DFT results

RuCo9Fe2(0001) surface [P-3m1] was studied in r2SCAN meta-GGA, where its workfunction equals 5.1 eV. Within r2SCAN+rVV10, Bi2Ru(001) surface [Pnnm] is found to have a workfunction of 4.3 eV. The (010) surface of MgNiGa2 [Cmcm] (no spin) was studied in r2SCAN+rVV10, where its workfunction equals 3.4 eV. FeB-type LaSi(211) surface was studied in r2SCAN+rVV10, where its workfunction equals 2.9 eV. Within r2SCAN+rVV10, Ga4InRh4Li(310) surface [P4/m] is found to have a workfunction of 4.5 eV. Pt3Ge(101) surface [I4/mcm] was studied in r2SCAN meta-GGA, where its workfunction equals 5.3 eV. Bi2Sn8HgIr9(0001) surface [R-3m] was studied in r2SCAN meta-GGA, where its workfunction equals 4.2 eV. Ni2PrSb2(103) surface [P4/nmm] (non-spin-polarized) was studied in r2SCAN meta-GGA, where its workfunction equals 4.1 eV. PdMgSr(001) surface [Pnma] was studied in r2SCAN meta-GGA, where its workfunction equals 2.5 eV. The (11-3) surface of La2NiCu2 [C2/m] (no spin) was studied in r2SCAN meta-GGA, where its workfunction equals 3.0 eV. The (100) surface of Sc4MgCu4Zn [P4/m] was studied in r2SCAN meta-GGA, where its workfunction equals 3.7 eV. Within r2SCAN meta-GGA, ordered Cu2Te2.5Se0.5(010) surface [Pmmn] is found to have a workfunction of 4.7 eV.